Computed values

hydroxylated hexagonal La2O3(0001) surface at a coverage of 10.0 OH nm⁻², N atom (in C6H16HfN2; bonded to 2 C and Hf; one of 2 alike) of the adsorbed product of the step O-H* + O-Hf(NEtMe)3* → (O)2Hf(NEtMe)2* + HNEtMe (earlier: Hf(NEtMe)4 binds at O-H and loses NEtMe as HNEtMe), coverage 0.83 × 10¹⁴ cm⁻² by PBEsol ΔSCF on r2SCAN+rVV10 geometries (remark: its lab check passed, but had no case like this; one of several forms of this termination; the surface is metastable, as it has a lower form; the product may have lower forms; a little less sure, as it converged slowly) => N 1s XPS binding energy referred to the vacuum level of the surface before adsorption and calibrated to a single measured peak 401.09 eV
O(2×1)/Mo(110) with threefold-hollow adsorption at θ_O = 0.5, N atom (bonded to 2 C and Sn; one of 2 alike) of intact adsorbed Sn(NMe2)4, coverage 0.89 × 10¹⁴ cm⁻² by RPBE ΔSCF on r2SCAN+rVV10 geometries (remark: its lab check passed, but had no case like this; the hole is probably overscreened in this small cell) => Fermi-referenced N 1s XPS binding energy calibrated to a single measured peak 397.91 eV
clean β-Si3N4(0001) surface, surface N atom (bonded to H and 2 Si; 0.3 Å below the adsorbate-free surface's top heavy atom) beside reacted EtOH (split into C2H5O (on Si) and H (on N)), coverage 0.67 × 10¹⁴ cm⁻² by HSE06 ΔSCF on r2SCAN+rVV10 geometries (remark: its lab check passed, but had no case like this; the surface is metastable, as it has a lower form; other products may be lower) => N 1s XPS binding energy referred to the vacuum level of the surface before adsorption and calibrated to a single measured peak 403.41 eV, N 1s chemical shift referenced to the substrate's own N 1s line 0.75 eV
SiO2 (amorphous, dried, strained and exposed Si, free OH: 1.4/nm²), N atom (bonded to 2 C, and to Si of the surface) of intact adsorbed pyridine, coverage 0.69 × 10¹⁴ cm⁻² by PBEsol ΔSCF on r2SCAN+rVV10 geometries (remark: its lab check passed, but had no case like this; one small patch, and a learned potential made the glass; the surface is metastable, as it has a lower form) => N 1s XPS binding energy referred to the vacuum level of the surface before adsorption and calibrated to a single measured peak 407.06 eV
OH-terminated amorphous HfO2 (6.7 OH nm⁻²), N atom (in C8H25HfN4; bonded to 2 C and Hf, and to Hf of the surface) of reacted Hf(NMe2)4 (turned into C8H25HfN4 (with H from the slab, on Hf and O)), coverage 0.84 × 10¹⁴ cm⁻² by r2SCAN ΔSCF on r2SCAN+rVV10 geometries (remark: its lab check passed, but had no case like this; one small patch, and a learned potential made the glass; other products may be lower) => N 1s XPS binding energy referred to the vacuum level of the surface before adsorption and calibrated to a single measured peak 402.43 eV
(10-10) surface of AlN with one NH2 group bound to each outermost aluminum atom and one hydrogen atom to each outermost nitrogen atom, N atom (in AlClH2N; bonded to 2 H and Al; accepting 2 H bonds from N, donating an H bond to N) of the adsorbed product of the step N-AlMeCl* + NH3 → N-AlCl(NH2)* + CH4 (earlier: AlMe2Cl monomer binds at N-H and loses Me as CH4), coverage 1.08 × 10¹⁴ cm⁻² by PBEsol ΔSCF on r2SCAN+rVV10 geometries (remark: its lab check passed, but had no case like this; the product may have lower forms) => N 1s XPS binding energy referred to the vacuum level of the surface before adsorption and calibrated to a single measured peak 401.87 eV, N 1s chemical shift referenced to the substrate's own N 1s line 0.92 eV
4H-SiC(0001), with one OH on each top Si atom, N atom (in C8H25HfN4; bonded to H, 2 C and Hf; donating 2 H bonds to O) of reacted Hf(NMe2)4 (turned into C8H25HfN4 (with H from the slab, on O)), coverage 1.02 per nm² by r2SCAN ΔSCF on r2SCAN+rVV10 geometries (remark: its lab check passed, but had no case like this; an idealized termination; other products may be lower) => N 1s XPS binding energy referred to the vacuum level of the surface before adsorption and calibrated to a single measured peak 404.96 eV
clean Ir(111) surface, N atom (bonded to 2 H and N, and to Ir of the surface; one of 2 alike) of intact adsorbed N2H4, coverage 0.98 × 10¹⁴ cm⁻² by r2SCAN ΔSCF on r2SCAN+rVV10 geometries => Fermi-referenced N 1s XPS binding energy calibrated to a single measured peak 401.30 eV
bare, unpassivated (100) TiN, surface N atom (bonded to 5 Ti, and to Mo of the adsorbate; 0.1 Å below the adsorbate-free surface's top heavy atom) beside the adsorbed product of the step MoO2Cl* → MoO2* + Cl* (earlier: MoO2Cl2 dissociates at its bond to Cl), coverage 0.86 × 10¹⁴ cm⁻² by RPBE ΔSCF on r2SCAN+rVV10 geometries (remark: its lab check passed, but had no case like this; the product may have lower forms) => Fermi-referenced N 1s XPS binding energy calibrated to a single measured peak 397.70 eV, N 1s chemical shift referenced to the substrate's own N 1s line 0.48 eV
gaseous tetrakis(isocyanato)silane (Si(NCO)4), N atom (bonded to C and Si; one of 4 alike), one molecule in free space by RPBE ΔSCF on r2SCAN+rVV10 geometries => N 1s XPS binding energy on the vacuum scale with single-line experimental calibration 405.79 eV, N 1s CLS relative to N coordinated to 3 H in an isolated NH3 molecule 0.27 eV
clean Rh(111) surface, N atom (bonded to H and 2 C, and to Rh of the surface) of intact adsorbed HNMe2, coverage 1.01 × 10¹⁴ cm⁻² by PBEsol ΔSCF on r2SCAN+rVV10 geometries (remark: its lab check passed, but had no case like this) => Fermi-referenced N 1s XPS binding energy calibrated to a single measured peak 399.92 eV
clean W(110) surface, N atom (in C5H16NSi2; bonded to H and 2 Si, and to W of the surface) of reacted SiMe3(NHSiMe3) (split into C5H16NSi2 (on W) and CH3 (on W)), coverage 0.88 × 10¹⁴ cm⁻² by PBEsol ΔSCF on r2SCAN+rVV10 geometries (remark: its lab check passed, but had no case like this; other products may be lower) => Fermi-referenced N 1s XPS binding energy calibrated to a single measured peak 398.36 eV